DFT results

According to r2SCAN+rVV10, the reaction Si-O + H2 → Si-H + H-O of one molecule with one Si-O bond in amorphous SiOₓ with x = 1.75 (modelled as Si40O70) (at one 1.63 Å bond picked for a low product, with the attacked Si bonded to 4 O, and the leaving O to 2 Si at an angle of 139° to the bond, before the molecule comes) (remark: the glass is a bond-switching model) has an atoms-in-molecules (AIM) charge on the Si undergoing attack of 3.26 e and a Bader charge on the leaving O atom of -1.63 e.